* Ti at the fcc Cu Σ13(510)[001] STGB, Cu-site substitution, solute areal density 1.02 nm⁻²: r2SCAN + Landauer transport (remark: this method missed its lab check on pure metals' clean boundaries; what a magnetic solute adds depends strongly on the functional; the functionals differ on the solute's moment; may not be converged) specific resistance of the spin-up channel 0.574 fΩ m², spin-down specific resistance 0.375 fΩ m²